Compound  Space group  System  Method  Remark  Mean density of states in a window of roughly ±0.4 eV centred on EF [states/eV per atom]
TaNb₂WS₈  Pmm2, No. 25  phosphorus dopant on a sulfur site (next to 1 Nb and 2 Ta), sublattice concentration 1/16  HISS+SOC  -  0.332
Cd₅HgO₆  C2/m, No. 12  -  GGA-PBEsol  doubtful  0.284